Formula  Symmetry  Method  Remark  Result
Ca10 Cr4 O25 P2  P1  r²SCAN+U  the magnetic order is undecided  largest atomic magnetic moment 0.78 Bohr magnetons; magnetic polarization J 0.09 T; ferromagnetic stabilization energy relative to the lowest competing magnetic order 0.0 meV per magnetic atom
Fe1 K1 O6 Se2  R-3  r²SCAN+U  -  largest atomic magnetic moment 4.05 Bohr magnetons; magnetic polarization J 0.00 T; ferromagnetic stabilization energy relative to the lowest competing magnetic order -18 meV per magnetic atom
Bi4 Nb12 O13 Ta6  P4/mmm  r2SCAN  the magnetic order is undecided  largest atomic magnetic moment 0.24 Bohr magnetons; absolute value of the spin polarization at E_F 5 %; ferromagnetic stabilization energy relative to the lowest competing magnetic order 2 meV per magnetic atom
Fe1 O3 Pt1  R-3  r²SCAN+U  the magnetic order is undecided  largest atomic magnetic moment 3.43 Bohr magnetons; magnetic polarization J 0.84 T; ferromagnetic stabilization energy relative to the lowest competing magnetic order 0.1 meV per magnetic atom
WFe2B2  P42/mnm  r2SCAN  the magnetic order is undecided  largest atomic magnetic moment 2.36 Bohr magnetons; magnetic polarization J 0.57 T; absolute value of the spin polarization at E_F 19 %; ferromagnetic stabilization energy relative to the lowest competing magnetic order -49 meV per magnetic atom
ZrTiFe4  F-43m  r2SCAN  -  largest atomic magnetic moment 2.51 Bohr magnetons; magnetic polarization J 0.95 T; absolute value of the spin polarization at E_F 8 %
MnV2O6  Pbcn  r2SCAN  -  largest atomic magnetic moment 3.83 Bohr magnetons; magnetic polarization J 0.64 T; ferromagnetic stabilization energy relative to the lowest competing magnetic order 2 meV per magnetic atom
Au1 Gd1 O6 Ti2  Pmc2_1  r2SCAN  -  largest atomic magnetic moment 6.87 Bohr magnetons; magnetic polarization J 0.00 T; ferromagnetic stabilization energy relative to the lowest competing magnetic order -1 meV per magnetic atom